DFT results

Compound, Space group, Theory, Result
Ir₂Zr₃Si₃, No. 63, r2SCAN, Zr 4d orbital occupancy per atom 3.1; EF-referenced center of mass of the occupied Zr 4d partial DOS -2.32 eV; Ir 5d orbital occupancy per atom 8.1; EF-referenced center of mass of the occupied Ir 5d partial DOS -3.60 eV; Si 3p orbital occupancy per atom 2.9; EF-referenced center of mass of the occupied Si 3p partial DOS -3.93 eV
K₃Na₄Si₃BF₂₂, No. 44, r2SCAN, K 3p orbital occupancy per atom 6.0; normalized first moment of the occupied K 3p projected density of states about the VBM -9.21 eV; Si 3p orbital occupancy per atom 0.6; normalized first moment of the occupied Si 3p projected density of states about the VBM -3.99 eV; B 2p orbital occupancy per atom 0.8; normalized first moment of the occupied B 2p projected density of states about the VBM -4.72 eV
RbNa2GaO3, Cmcm, r2SCAN, Rb 4p orbital occupancy per atom 5.9; normalized first moment of the occupied Rb 4p projected density of states about the VBM -9.82 eV; Ga 4s orbital occupancy per atom 0.6; normalized first moment of the occupied Ga 4s projected density of states about the VBM -6.11 eV; Ga 4p orbital occupancy per atom 0.9; normalized first moment of the occupied Ga 4p projected density of states about the VBM -2.48 eV
ScPtGaGe, C2/m, r2SCAN, Sc 3d orbital occupancy per atom 1.9; EF-referenced center of mass of the occupied Sc 3d partial DOS -2.62 eV; Pt 5d orbital occupancy per atom 8.9; EF-referenced center of mass of the occupied Pt 5d partial DOS -4.52 eV; Ga 4s orbital occupancy per atom 1.1; EF-referenced center of mass of the occupied Ga 4s partial DOS -7.55 eV
Sr8GaGe2, C2/m, r2SCAN, Ge 4p orbital occupancy per atom 4.3; EF-referenced center of mass of the occupied Ge 4p partial DOS -1.69 eV
Co₂Fe₄GeSi, No. 115, r2SCAN, Fe 3d orbital occupancy per atom 6.9; EF-referenced center of mass of the occupied Fe 3d partial DOS -2.55 eV; Co 3d orbital occupancy per atom 8.0; EF-referenced center of mass of the occupied Co 3d partial DOS -2.30 eV; Ge 4s orbital occupancy per atom 1.4; EF-referenced center of mass of the occupied Ge 4s partial DOS -10.27 eV
Ir₄MgSc₅, No. 123, r2SCAN, Sc 3d orbital occupancy per atom 1.9; EF-referenced center of mass of the occupied Sc 3d partial DOS -2.86 eV; Ir 5d orbital occupancy per atom 8.1; EF-referenced center of mass of the occupied Ir 5d partial DOS -3.30 eV
Ir₃RuTh₂Si₄, No. 115, r2SCAN, Th 6d orbital occupancy per atom 2.8; EF-referenced center of mass of the occupied Th 6d partial DOS -3.17 eV; Th 5f orbital occupancy per atom 0.6; EF-referenced center of mass of the occupied Th 5f partial DOS -2.16 eV; Ru 4d orbital occupancy per atom 7.5; EF-referenced center of mass of the occupied Ru 4d partial DOS -2.60 eV
Zn₁₀Ni₂Sc, No. 63, r2SCAN, Sc 3d orbital occupancy per atom 2.3; EF-referenced center of mass of the occupied Sc 3d partial DOS -1.75 eV; Ni 3d orbital occupancy per atom 9.1; EF-referenced center of mass of the occupied Ni 3d partial DOS -1.88 eV; Zn 3d orbital occupancy per atom 10; EF-referenced center of mass of the occupied Zn 3d partial DOS -7.65 eV
C₁₀H₂₁NO₃, No. 4, r2SCAN+rVV10, C 2p orbital occupancy per atom 2.9; normalized first moment of the occupied C 2p projected density of states about the VBM -4.33 eV; H 1s orbital occupancy per atom 0.7; normalized first moment of the occupied H 1s projected density of states about the VBM -4.88 eV; O 2p orbital occupancy per atom 4.8; normalized first moment of the occupied O 2p projected density of states about the VBM -2.52 eV
RbSr2Cr2F11, I4/mmm, r2SCAN+U, Rb 4p orbital occupancy per atom 6.0; normalized first moment of the occupied Rb 4p projected density of states about the VBM -8.49 eV; Cr 3d orbital occupancy per atom 3.9; normalized first moment of the occupied Cr 3d projected density of states about the VBM -2.02 eV; F 2p orbital occupancy per atom 5.7; normalized first moment of the occupied F 2p projected density of states about the VBM -3.59 eV
Bi₂KCsO₄, No. 5, r2SCAN, Cs 5p orbital occupancy per atom 5.9; normalized first moment of the occupied Cs 5p projected density of states about the VBM -7.15 eV; K 3p orbital occupancy per atom 6.0; normalized first moment of the occupied K 3p projected density of states about the VBM -13.02 eV; Bi 6s orbital occupancy per atom 1.6; normalized first moment of the occupied Bi 6s projected density of states about the VBM -8.52 eV
Mg₂YLa, No. 123, r2SCAN, La 5d orbital occupancy per atom 2.9; EF-referenced center of mass of the occupied La 5d partial DOS -1.20 eV; La 4f orbital occupancy per atom 0.1; EF-referenced center of mass of the occupied La 4f partial DOS -0.68 eV; Y 4d orbital occupancy per atom 2.3; EF-referenced center of mass of the occupied Y 4d partial DOS -1.09 eV
K3AcSb2Se6, C2/m, r2SCAN+rVV10, K 3p orbital occupancy per atom 6.0; normalized first moment of the occupied K 3p projected density of states about the VBM -13.48 eV; Ac 6d orbital occupancy per atom 1.8; Ac 5f orbital occupancy per atom 0.5; normalized first moment of the occupied Ac 5f projected density of states about the VBM -2.89 eV; Sb 5s orbital occupancy per atom 2.0
ZrBi₂O₅, No. 62, r2SCAN, Bi 6s orbital occupancy per atom 1.8; normalized first moment of the occupied Bi 6s projected density of states about the VBM -8.72 eV; Bi 6p orbital occupancy per atom 1.3; normalized first moment of the occupied Bi 6p projected density of states about the VBM -4.39 eV; Zr 4d orbital occupancy per atom 1.7; normalized first moment of the occupied Zr 4d projected density of states about the VBM -3.99 eV
In5Br4Cl, R-3m, r2SCAN+rVV10, In 5s orbital occupancy per atom 1.9; normalized first moment of the occupied In 5s projected density of states about the VBM -3.18 eV; In 5p orbital occupancy per atom 0.8; Br 4p orbital occupancy per atom 5.3; normalized first moment of the occupied Br 4p projected density of states about the VBM -3.33 eV; Cl 3p orbital occupancy per atom 5.4
InRb₄I₅, No. 79, r2SCAN+rVV10, Rb 4p orbital occupancy per atom 6.0; normalized first moment of the occupied Rb 4p projected density of states about the VBM -10.50 eV; In 5s orbital occupancy per atom 1.9; normalized first moment of the occupied In 5s projected density of states about the VBM -2.69 eV; In 5p orbital occupancy per atom 1.0; I 5p orbital occupancy per atom 5.6
Ag₃MgBa₂As₄, No. 115, r2SCAN, Ba 5p orbital occupancy per atom 6.0; EF-referenced center of mass of the occupied Ba 5p partial DOS -13.72 eV; Ag 4d orbital occupancy per atom 9.8; EF-referenced center of mass of the occupied Ag 4d partial DOS -4.86 eV; As 4s orbital occupancy per atom 1.8; EF-referenced center of mass of the occupied As 4s partial DOS -10.74 eV
AlPt₂SrSi, No. 119, r2SCAN, Pt 5d orbital occupancy per atom 9.1; EF-referenced center of mass of the occupied Pt 5d partial DOS -3.93 eV; Al 3p orbital occupancy per atom 2.2; EF-referenced center of mass of the occupied Al 3p partial DOS -3.87 eV; Si 3p orbital occupancy per atom 2.9; EF-referenced center of mass of the occupied Si 3p partial DOS -4.03 eV
MoTi₈Sb₂, No. 71, r2SCAN, Ti 3d orbital occupancy per atom 3.0; EF-referenced center of mass of the occupied Ti 3d partial DOS -1.43 eV; Mo 4d orbital occupancy per atom 5.5; EF-referenced center of mass of the occupied Mo 4d partial DOS -2.15 eV; Sb 5s orbital occupancy per atom 1.5; EF-referenced center of mass of the occupied Sb 5s partial DOS -10.75 eV
Al₉Cu₄La₁₁, No. 65, r2SCAN, La 5d orbital occupancy per atom 2.3; EF-referenced center of mass of the occupied La 5d partial DOS -1.93 eV; La 4f orbital occupancy per atom 0.2; EF-referenced center of mass of the occupied La 4f partial DOS -1.21 eV; Cu 3d orbital occupancy per atom 9.6; EF-referenced center of mass of the occupied Cu 3d partial DOS -3.44 eV
Ti8PdAg3, P4/mmm, r2SCAN, Ti 3d orbital occupancy per atom 2.9; EF-referenced center of mass of the occupied Ti 3d partial DOS -1.37 eV; Pd 4d orbital occupancy per atom 9.3; EF-referenced center of mass of the occupied Pd 4d partial DOS -3.74 eV; Ag 4d orbital occupancy per atom 9.8; EF-referenced center of mass of the occupied Ag 4d partial DOS -5.42 eV
AlZn₃Cu₆, No. 11, r2SCAN, Cu 3d orbital occupancy per atom 9.8; EF-referenced center of mass of the occupied Cu 3d partial DOS -3.46 eV; Zn 3d orbital occupancy per atom 10; EF-referenced center of mass of the occupied Zn 3d partial DOS -7.80 eV; Al 3p orbital occupancy per atom 2.9; EF-referenced center of mass of the occupied Al 3p partial DOS -4.21 eV
Ba5Bi2, C2/c, r2SCAN+rVV10, Ba 5p orbital occupancy per atom 6.0; normalized first moment of the occupied Ba 5p projected density of states about the VBM -14.58 eV; Bi 6s orbital occupancy per atom 1.9; normalized first moment of the occupied Bi 6s projected density of states about the VBM -10.45 eV; Bi 6p orbital occupancy per atom 4.9; normalized first moment of the occupied Bi 6p projected density of states about the VBM -2.01 eV
Zn₂Au₄MgSr, No. 166, r2SCAN, Au 5d orbital occupancy per atom 9.8; EF-referenced center of mass of the occupied Au 5d partial DOS -4.81 eV; Zn 3d orbital occupancy per atom 10; EF-referenced center of mass of the occupied Zn 3d partial DOS -7.59 eV
CaTi₄As₆O₂₄, No. 148, r2SCAN, Ti 3d orbital occupancy per atom 1.9; normalized first moment of the occupied Ti 3d projected density of states about the VBM -3.20 eV; As 4s orbital occupancy per atom 0.5; normalized first moment of the occupied As 4s projected density of states about the VBM -8.26 eV; As 4p orbital occupancy per atom 1.1; normalized first moment of the occupied As 4p projected density of states about the VBM -4.55 eV
CaFe2O4-type Gd₂BaO₄, -, r2SCAN, O 2p orbital occupancy per atom 5.0; normalized first moment of the occupied O 2p projected density of states about the VBM -1.40 eV
Tb₂Te₄O₁₁, No. 15, r2SCAN, O 2p orbital occupancy per atom 5.0; normalized first moment of the occupied O 2p projected density of states about the VBM -2.61 eV
Mn₂Fr₃O₈, No. 166, r2SCAN+U, Mn 3d orbital occupancy per atom 4.8; EF-referenced center of mass of the occupied Mn 3d partial DOS -5.62 eV; O 2p orbital occupancy per atom 4.7; EF-referenced center of mass of the occupied O 2p partial DOS -3.68 eV
ZrTiIr2Bi2, Pm, r2SCAN, Bi 6s orbital occupancy per atom 1.6; normalized first moment of the occupied Bi 6s projected density of states about the VBM -11.60 eV; Bi 6p orbital occupancy per atom 3.5; normalized first moment of the occupied Bi 6p projected density of states about the VBM -3.50 eV
KH₃FPO₄, No. 14, r2SCAN, K 3p orbital occupancy per atom 6.0; normalized first moment of the occupied K 3p projected density of states about the VBM -10.31 eV; H 1s orbital occupancy per atom 0.3; normalized first moment of the occupied H 1s projected density of states about the VBM -6.82 eV; P 3p orbital occupancy per atom 1.1; normalized first moment of the occupied P 3p projected density of states about the VBM -4.85 eV
PtCaSi, No. 14, r2SCAN, Pt 5d orbital occupancy per atom 9.2; EF-referenced center of mass of the occupied Pt 5d partial DOS -4.07 eV; Si 3p orbital occupancy per atom 3.3; EF-referenced center of mass of the occupied Si 3p partial DOS -3.51 eV